First-principles data

DFT (PBE) run on B2 LuPd finished: density ρ = 11.42 g/cm³, signed distance to the hull of all other phases (positive above) = 8 meV per atom, cohesive energy per atom = 4.85 eV per atom, DOS at the Fermi level = 0.56 per eV per atom